Simulation summary

Within r2SCAN+rVV10, Hf₃S₂SeTe₃ [#146] (under biaxial strain of -1% in the (0001) plane) is found to have a density of states within about 0.2 eV of the Fermi level of 0.119 states/eV per atom.
K₂NaBi [#194] ((0001)-plane biaxial strain: -3%, cell clamped out of plane) was studied in hybrid DFT (HSE06), where its theoretical band gap equals 0.45 eV.
Within PET-MAD-S 1.6 (machine-learned potential), Ba2Zn4Bi3P [C222] (+1.5% biaxial strain in the (001) plane) (remark: doubtful: it relaxed to a cell whose proportions differ from the given one's by over 8%) is found to have a lowest optical phonon at the zone centre (negative if imaginary) of 36.69 cm⁻¹.
LaIrAs₂ [#166] was studied in PET-MAD-S 1.6 (machine-learned potential), where its formation energy equals -0.95 eV per atom.
Within DFT-PBEsol, Ba₂LaZrO₆ [#12] (remark: without LO-TO splitting) is found to have a highest zone-center phonon frequency of 673 cm⁻¹.
IrSnTe₄ [#12] (+1.5% [001] uniaxial strain) was studied in r2SCAN+SOC, where its density of states within about 0.2 eV of the Fermi level equals 0.390 states/eV per atom.
Within TM, NbFe₄ [#139] is found to have a net magnetic moment of 1.62 μB per atom.
KCd2BO3BrCl [R3] (on the lattice of RbCd2BO3BrCl) was studied in MACE-MPA-0 (machine-learned potential), where its lowest optical phonon at the zone centre (negative if imaginary) equals 19.09 cm⁻¹.
Within DD-RSH-CAM, Cu₂ZnSiS₄ (copper zinc silicon sulfide) [#7] (+1% [100] uniaxial strain) is found to have a theoretical smallest direct gap of 3.646 eV. Experimentally, unstrained Cu2ZnSiS4 (wurtz-stannite, Pmn21) has a smallest direct gap of 3.32 eV (300 K).
Within DFT (LDA), IrPt [#51] (at the lattice parameters of CoPt) (remark: doubtful) is found to have a mean Fermi velocity of 3.630 10⁵ m/s.
Within DFT (r2SCAN), Li2CuSn [F-43m] is found to have a lowest optical phonon at the zone centre (negative if imaginary) of 136.7 cm⁻¹.
LaZn₂Al₂ [#123] was studied in WC, where its bulk modulus equals 86 GPa.
Ca₄SeTe₃ [#65] was studied in CAM-B3LYP, where its bulk modulus equals 42 GPa.
antiperovskite Mg₃NAs [#221] was studied in SevenNet-0 (machine-learned potential), where its volume equals 15.3 Å³ per atom.
Within hybrid DFT (HSE06), TiZrGe₂Si₂ [#22] is found to have a density of states within about 0.2 eV of the Fermi level of 0.298 states/eV per atom.
Within DFT (LDA), InAl₂Se₃ [#12] is found to have a hole mass (harmonic mean over directions) of 0.805 m_e.